DFT results

Compound; Symmetry; System; Functional; Result
CrCsS2; R-3m; start: HSE06; derived from spin-polarised G0W0@HSE06; G₀W₀ quasiparticle gap opening relative to HSE06 0.65 eV
C2GdLaRu6; Fm-3m; -; r²SCAN; "shear modulus μ 119 GPa; Young's modulus (Y) 302 GPa"
NiP2Rb2; Cmcm; -; r²SCAN+rVV10; "volumetric mass density 3.70 g/cm³; formation energy with respect to competing phases -53 meV/atom; atomisation energy per atom 3.30 eV/atom"
NiSeSi; P213; -; GGA-PBE; "shear modulus μ 71 GPa; Young's modulus (Y) 176 GPa"